Simulation summary

* gas-phase dissociative ionization e⁻ + InMe3(C2H4) → InMe3⁺ + C2H4 + 2 e⁻: ωB97M-V//ωB97X-D3(BJ) (remark: not checked against measurements) thermochemical threshold energy at 0 K 8.34 eV